Simulation summary

| formula | space group | theory | V/N [Å³/atom] |
|---|---|---|---|
| PbSc2B3 | P-3m1 | r2SCAN+rVV10 | 13.9 |
| Ag7Pt | Fm-3m | r2SCAN | 16.9 |
| Ti2Mo3 | R-3m | r2SCAN | 15.7 |
| TiAl2Se4 | P-3m1 | r2SCAN+rVV10 | 23.6 |
| Sn4SbTe2 | R-3m | r2SCAN | 34.3 |
| PdCoFe | P4mm | r2SCAN | 12.7 |
| CoRbSe2 | C2/c | r2SCAN+rVV10 | 28.1 |
| HgAuOs2Hf3 | Cmmm | r2SCAN | 18.3 |
| KIr2O4H | R-3m | r2SCAN | 13.3 |
| Ni6NbZr | P-6m2 | r2SCAN | 12.4 |
| Ga3Mg3LiTe8 | P-4 | r2SCAN | 32.2 |
| Na7Nb8O24 | R3 | r2SCAN | 12.3 |
| KZr3Te2 | P4/mmm | r2SCAN | 26.5 |
| Ba20OTe19 | Cc | r2SCAN+rVV10 | 42.8 |
| Pt5Fe4 | I4/mmm | r2SCAN | 14.2 |
| Mo2WTe6 | Cmcm | optB86b-vdW | 25.4 |